Computed values

Compound	Symmetry	Case	Functional	Result
indium gallium oxide (In$_3$GaO$_6$)	#146	+0.8% biaxial strain in the (10-10) plane	CHGNet 0.3.0 (machine-learned potential)	strain energy E$_s$ 0.874 meV/atom; mean in-plane stress (negative in compression) 1.480 GPa
AlBAs$_2$	#160	+3% uniaxial strain along [0001]	LDA	lowest zone-centre optic mode frequency (negative when imaginary) 90.26 1/cm